strontium magnesium uranium sulfide Sr2MgUS5 (space group #36) by r2SCAN shifted to the HSE06 gap -> n (E ∥ a, λ = 589 nm) 2.54, refractive index for 589 nm light polarised parallel to the b-axis 2.32, n (E ∥ c, λ = 589 nm) 2.25
barium mercury fluoride BaHg2F6 (space group #162) by r2SCAN shifted to the HSE06 gap -> RI at 589 nm (polarization ⊥ c) 1.60, n (E ∥ c, λ = 589 nm) 1.56
BaAg2F8 (space group I-4) by r2SCAN shifted to the HSE06 gap -> RI at 589 nm (polarization ⊥ c) 1.85, n (E ∥ c, λ = 589 nm) 1.59
C11H12ClNO4 (space group #2) by r2SCAN+rVV10 shifted to the HSE06 gap -> refractive index at 589 nm in a direction 21° from the a axis 1.56, refractive index at 589 nm for light polarized at 44° to b 1.95, principal refractive index at 589 nm (axis inclined 42° to c) 2.18
B3NaO5 (space group #33) by r2SCAN shifted to the HSE06 gap -> n (E ∥ a, λ = 589 nm) 1.57, refractive index for 589 nm light polarised parallel to the b-axis 1.60, n (E ∥ c, λ = 589 nm) 1.56 [expt.: B3NaO5 (phase not stated): refractive index 1.53 (at 589 nm, middle principal value), refractive index 1.583 (at 589 nm, greatest principal value)]
Na4HgI4 (space group I4/m) by r2SCAN+rVV10 shifted to the HSE06 gap -> RI at 589 nm (polarization ⊥ c) 1.93, n (E ∥ c, λ = 589 nm) 1.91
BaBiLaO6Sr (space group #16) by r2SCAN shifted to the HSE06 gap -> n (E ∥ a, λ = 589 nm) 2.07, refractive index for 589 nm light polarised parallel to the b-axis 2.07, n (E ∥ c, λ = 589 nm) 2.06
scandium aluminum iridium oxide ScAlIrO6 (space group #163) by r2SCAN shifted to the HSE06 gap -> RI at 589 nm (polarization ⊥ c) 3.76, n (E ∥ c, λ = 589 nm) 3.38
potassium thallium ruthenium chloride KTlRuCl6 (space group #5) by r2SCAN+rVV10 shifted to the HSE06 gap -> refractive index at 589 nm in a direction 31° from the a axis 2.18, refractive index for 589 nm light polarised parallel to the b-axis 2.29, principal refractive index at 589 nm (axis inclined 20° to c) 2.37
thallium strontium lead oxide Tl2SrPbO6 (space group #146) by r2SCAN shifted to the HSE06 gap -> RI at 589 nm (polarization ⊥ c) 2.68, n (E ∥ c, λ = 589 nm) 2.55
platinum tin sulfide PtSnS (space group #29) by r2SCAN shifted to the HSE06 gap -> n (E ∥ a, λ = 589 nm) 4.73, refractive index for 589 nm light polarised parallel to the b-axis 4.81, n (E ∥ c, λ = 589 nm) 4.75
lithium samarium terbium selenide Li4SmTb3Se8 (space group #166) by r2SCAN shifted to the HSE06 gap -> RI at 589 nm (polarization ⊥ c) 2.73, n (E ∥ c, λ = 589 nm) 2.57